Calculated properties

1. InS [I4/mcm], carriers: holes: HSE06 mh* in the lightest direction (HSE06) 0.34 m₀, mh* in the heaviest direction (HSE06) 3.49 m₀, assured hole DOS mass mdh calculated with the HSE06 hybrid functional 0.76 m₀, HSE06 hole complexity factor 2.0, assured HSE06 complexity factor for holes 2.0, smallest HSE06-calculated vertical energy distance from the hole band to the next band near the VB edge 1.51 eV
2. Ba3AlN3 [P21/c], temperature: 900, bands: hse06, carriers: electrons, doping: 19: r2SCAN's bands fitted to HSE06's (with spin-orbit coupling) E_CBM − E_VBM of the bands used (HSE06+SOC) 2.14 eV
3. HgZn3Se2S2 [Fmm2]: HSE06 calculated smallest direct band-gap energy Eg,dir 1.80 eV, density 5.61 g/cm³, E_hull (compound itself excluded from the hull) 38 meV atom⁻¹
4. K2NaAgAl4S8(102) [P2_12_12_1]: r2SCAN+rVV10 surface energy per unit area 0.65 J/m²
5. Pd6ThO8 [Fm-3m]: HSE06 calculated smallest direct band-gap energy Eg,dir 2.87 eV
6. K4CaI6 [R-3c]: r2SCAN+rVV10 total magnetic moment per atom 0.00 Bohr magnetons per atom
7. YN [F-43m], temperature: 300: HSE06 lattice thermal conductivity along the most conductive direction at 300 K from the Boltzmann transport equation with HSE06 72.28 W m⁻¹ K⁻¹, Tr(κL)/3 of the isotope-pure crystal at 300 K from the phonon Boltzmann equation with HSE06 72.29 W m⁻¹ K⁻¹, 4ph share of the total scattering rate of heat-carrying phonons at 300 K (HSE06 phonon BTE) 2.5 %, κ-weighted median phonon MFP (HSE06, BTE, 300 K) 99.2 nm, BTE-calculated a-axis lattice thermal conductivity κL at T = 300 K at the HSE06 level 72.28 W m⁻¹ K⁻¹, κ_lat along the b axis at 300 K from the phonon Boltzmann equation in HSE06 72.28 W m⁻¹ K⁻¹
8. LaBi3Te6 [C2/m], (10-1) surface: r²SCAN surface energy per unit area 0.23 J/m²
9. ScAlN2 [Pna21]: r²SCAN volume 12.1 Å³/atom
10. ScTc2 [Fd-3m]: r²SCAN ω_log (r2SCAN) 14.1 meV, intrinsic London penetration depth calculated with r²SCAN 51 nm, clean-limit coherence length 20 nm, superconducting gap variation over the Fermi surface (r2SCAN) 49 %, r2SCAN-calculated λ × mean-squared phonon energy 340 meV²
11. Gd5Sc3O12 [P21/c]: r²SCAN density 7.05 g/cm³, E_hull (compound itself excluded from the hull) 50 meV atom⁻¹, cohesion energy 7.05 eV/atom
12. AcZnAsO [Cmcm]: HSE06 E_form -1.66 eV/atom
13. PtBe4Al(21-30) [P-6m2]: r²SCAN surface energy per unit area 1.62 J/m²
14. Hf3TiSn4O12 [R-3]: r²SCAN density 5.93 g/cm³, E_hull (compound itself excluded from the hull) 99 meV atom⁻¹, cohesion energy 6.22 eV/atom
15. Ir2PtInSn2 [Amm2], spin-orbit: if heavy: the Boltzmann equation for a metal (r2SCAN, scaled by Ziman's formula, with PBEsol's spin-orbit correction) Ziman resistivity ρe-ph at T = 77 K (r²SCAN plus SOC correction, if any) 2.32 micro-ohm cm
16. NaTl-type LiZn: r²SCAN total magnetic moment per atom 0.00 Bohr magnetons per atom
17. KHgCl3 [Pnma]: r2SCAN+rVV10 G 10 GPa, Young's modulus E 25 GPa
18. LiAlSi3 [Pnma]: r²SCAN density 2.11 g/cm³, E_hull (compound itself excluded from the hull) 114 meV atom⁻¹, cohesion energy 3.87 eV/atom, density of states at the Fermi level 0.08 per eV per atom
19. SbAsTe2Se [P3m1]: r2SCAN+rVV10 bulk modulus B 34 GPa
20. Li2VF6 [R-3]: r2SCAN+U+rVV10 volume 10.9 Å³/atom
21. RhPdBe2 [Fm-3m]: GGA-PBEsol G 113 GPa, Young's modulus E 288 GPa
22. Fe4B6O13 [Cm]: r2SCAN+U G 15 GPa, Young's modulus E 42 GPa
23. HfTiNb2O6N2 [P-1]: Meep, on r2SCAN with the gap of HSE06 flat-lens zone efficiency at λ = 532 nm 71 %
24. CaMg2P2 [P-3m1], temperature: 300: Boltzmann equation in PET-MAD, on a structure that the potential relaxed and DFT didn't average lattice thermal conductivity at 300 K from the Boltzmann transport equation with a machine-learned potential 8.04 W m⁻¹ K⁻¹, lattice contribution to the thermal conductivity at 300 K, maximum over all directions (Boltzmann transport, machine-learnt potential) 8.56 W m⁻¹ K⁻¹, smallest principal value of the MLIP-based BTE lattice thermal conductivity tensor at 300 K 7.01 W m⁻¹ K⁻¹, κL,max/κL,min at 300 K (MLIP, BTE) 1.22, average lattice thermal conductivity without isotope scattering at 300 K from the Boltzmann transport equation with a machine-learned interatomic potential 8.24 W m⁻¹ K⁻¹, avg. phonon linewidth/frequency (300 K, BTE, ML potential) 1.15 %